Simulation summary

| compound | space group | case | theory | remark | formation energy E_f [eV] |
|---|---|---|---|---|---|
| ScNi4Ga | F-43m, no. 216 | neutral Ni vacancy, relative to the pure elements, supercell of 24 atoms | SCAN | doubtful: it includes the strain energy of another functional's geometry | 1.42 |